Computed values

[r²SCAN] Ga5AlSb6 [P3m1], at 6 GPa (remark: doubtful): mean electron effective mass = 0.12 m_e